Calculated properties

Calculations on L10-ordered IrMn (uniaxially strained by +2.25% along [001], zero transverse strain) with DFT-LDA yield a density of states N(E) averaged over approximately E<sub>F</sub> ± 0.4 eV of 1.137 states/eV per atom and a maximum local spin moment of 2.312 μ_B.